Calculated properties

Q: What does HSE06 give for substitutional Ag on the Cd site (Ag_{Cd}) in cadmium germanium nitride [I-42d] (with 6.25% silver)?
A: The calculated ε(lowest unoccupied) − ε(highest occupied) is 1.200 eV, the net magnetic moment of the simulation cell (spin only) is 1 μB and the maximum local spin moment is 0.314 μB.